DFT results

We ran r2SCAN meta-GGA on Ta₃W₃Mo (No. 8) and found that its lattice parameter along the a axis is 4.599 Å, its b-axis length is 3.207 Å and its unit-cell parameter c is 15.96 Å.
When the (100) LaRhPdSbAs surface (No. 129) (13.4 Å thin film) is calculated with r2SCAN meta-GGA, the surface formation energy is 1.06 J m-2.
We ran optPBE-vdW on the (110) surface of LaBi2Sb2 (Cmcm) (8.8 Å film) (remark: doubtful: it includes the strain energy of another functional's geometry) and found that its surface formation energy is 0.57 J m-2.
We ran PET-OMat-S (machine-learned potential) on Fe5PtPd3Ni (P4mm) and found that its enthalpy of formation is -0.08 eV atom⁻¹.